Calculated properties

Q: What does transition-state theory on rev-vdW-DF2//r2SCAN+rVV10 give for the reaction OH* + FC6H4NH2 → C6H5FN* + H2O on OH-terminated amorphous SiO2 (4.1 OH nm⁻²) (A = 1.45 nm², P = 10 Pa) (remark: this method missed its lab check on sticking probabilities; one patch of a glass that a learned potential made; the slab has a lower form)?
A: The log10 of net reaction events per site per second at 150 °C, disregarding competing reactions is -7.4, the log10 of net reaction events per site per second at 250 °C, disregarding competing reactions is -6.3, the log10 of net reaction events per site per second at 350 °C, disregarding competing reactions is -5.5 and the log10 of net reaction events per site per second at 450 °C, disregarding competing reactions is -4.9.